{"compound": "La3ZnIn2(101) surface", "space_group": "P4/mmm", "system": "film thickness 10.8 Å", "method": "r²SCAN+rVV10+SOC", "remark": "doubtful: it includes the strain energy of another functional's geometry", "surface energy σ [J/m²]": 1.2}
{"compound": "ZrTiPd", "space_group": "P4/nmm", "method": "PBEsol", "atomic volume [Å³ per atom]": 17}